Simulation summary

| Formula | Symmetry | System | Theory | Remark | Result | experiment |
|---|---|---|---|---|---|---|
| SiBiTe3 | R-3 | 2D slab, 1L nanosheet | r2SCAN | doubtful: it includes the strain energy of another functional's geometry | formation energy -0.2 eV/atom | - |
| FrPbF3 | Pm-3m | In substituting for Pb, 1 in 7 | HSE06 | - | computed widest gap near the Fermi level 2.612 eV; computed gap between filled and empty levels 1.022 eV; net spin moment of the cell 1 μB; largest spin moment on one atom 0.452 μB | - |
| delafossite CuAlO2 | R-3m | Tl substituting for Al, 1 in 16 | HSE06 | doubtful: it includes the strain energy of another functional's geometry | substitution energy 8.3 eV | - |
| Ga3Al3PAs5 | Pmm2 | Si(Ga) defect (next to 3 As and 1 P), substituted fraction x = 1/6 | HSE06 | doubtful | substitution energy 1.9 eV | - |
| KRhSe2 (potassium rhodium selenide) | R3m | (11-20) surface plane, film 7.7 angstroms in thickness | mBEEF | - | electron affinity 3.2 eV | - |
| Ba2AuP (barium gold phosphide) | - | (110)-oriented slab, thickness t ≈ 8 Å (ordered-cell indices), Bi substitution at the outermost P sites | PBEsol | doubtful | mean distance to the nearest neighbour 3.326 Å | - |
| HfIr6Si4 (hafnium iridium silicide) | P-6m2 | neutral Hf(Ir) defect (12-fold site), supercell of 33 atoms | PBEsol | - | density of states within about 0.4 eV of the Fermi level 0.418 states/eV per atom | - |
| Al2Ge2O7 | C2/c | - | LDA | doubtful: it includes the strain energy of another functional's geometry | formation energy -2.6 eV/atom | - |
| RbK2I3 (rubidium potassium iodide) | P-3m1 | (11-20) surface plane, film 12.6 angstroms in thickness | WC | doubtful: it includes the strain energy of another functional's geometry | surface energy 0.2 J/m2 | - |
| AgZn2Ga | P4/mmm | - | LDA | doubtful | mean Fermi velocity 10.04 10⁵ m/s | - |
| Rh5Ni4 | I4/mmm | - | HSE06 | - | net magnetic moment 1.1 μB/atom | - |
| Hf2TaS3Te3 | Cm | - | rVV10 | - | bulk modulus 31 GPa | - |
| chalcopyrite copper indium diselenide | - | Ir(In) defect, substituted fraction x = 1/8 | HSE06 | - | computed widest gap near the Fermi level 0.359 eV; computed gap between filled and empty levels 0.000 eV | undoped CuInSe2 (chalcopyrite, I-42d): band gap 1.05 eV |
| intermetallic PtPdNi2 | - | (11-20)-oriented slab, thickness: approx. 8 Å | HSE06 | - | work function 4.6 eV | - |
| La3MnAlS7 (lanthanum manganese aluminum sulfide) | P63 | Lu(La) defect, substituted fraction x = 1/6 | PBEsol | not the ground state | net spin moment of the cell 10 μB; largest spin moment on one atom 4.152 μB | - |
| LaPt2Ge (lanthanum platinum germanide) | Pnma | (100) surface plane, film 3.8 angstroms in thickness | HISS | doubtful | density of states within about 0.2 eV of the Fermi level 0.453 states/eV per atom | - |